DFT results

Formula; Symmetry; System; Method; Remark; Result; lab value
Co₂NiCu₃; No. 156; iron-for-copper substitution (Fe_Cu) (site 1 of 6), 5.56% Fe doping; DFT-PBEsol; doubtful: the cells may be in different spin or electronic states, so their differences needn't come from the stated change; "spin polarization P close to the Fermi level -52.67 %; net μ_spin per cell 24.02 μB"; -
BiPS; No. 62; -; DFT-PBEsol; -; "mass density 6.917 g/cc; ⟨dNN⟩ 2.547 Å; lattice constant a 7.559 Å; lattice parameter b 3.662 Å; c 9.437 Å; mean bond length at the S site for 4-fold coordination 2.857 Å"; -
Co₂ZnSn₄(10-11) surface; No. 166; thickness t = 3.6 Å; DFT-r2SCAN; -; "⟨dNN⟩ 2.503 Å; film thickness measured between the outermost atomic centers 1.932 Å; minimum distance between any two atoms 2.473 Å"; -
BaCoGa₆; No. 123; zinc-for-gallium substitution (Zn_Ga) (next to 5 Ga), 8.33% Zn doping; DFT-HSE06; -; mean density of states in a window of roughly ±0.4 eV centred on EF 0.353 states/eV per atom; -
Pt₃NiAl₅(11-20) surface; No. 156; thickness t = 8.3 Å; DFT-PBEsol; -; E_surf 1.5 J m⁻²; -
Hf2Zn3; Cmcm; (001) surface, 4.2 Å film; DFT-HSE06; -; E_vac − EF 3.9 eV; -
Ti2Co; I4/mmm; (110) surface, 10.4 Å film; DFT-PBEsol; -; calculated bandgap energy 0.0 eV; bulk Ti2Co (Fd-3m): band gap 0 eV (a metal, no gap)
VPd₁₄Ga; No. 123; neutral palladium vacancy defect (Va_Pd) (site 5 of 5), supercell of 32 atoms; DFT-r2SCAN; -; "average outward displacement of the defect's nearest neighbors -0.074 Å; largest atomic shift in the host crystal 0.406 Å"; -
CsRbTlSb(1 0 0) surface; No. 44; thickness t = 4.6 Å; HISS; doubtful: it includes the strain energy of another functional's geometry; E_surf 0.2 J m⁻²; -
TaCuZn2; P4mm; (110) surface, 5.9 Å film; DFT-r2SCAN; -; E_vac − EF 4.4 eV; -
Y3PdCu2; P4/mmm; (110) surface, 9.7 Å film; DFT-r2SCAN; -; calculated bandgap energy 0.0 eV; -
Mn₂NiO₈; -; technetium-for-manganese substitution (Tc_Mn) in a sheet, 1/6 substitution; PBEsol+U; -; VBM depth below vacuum 8.0 eV; -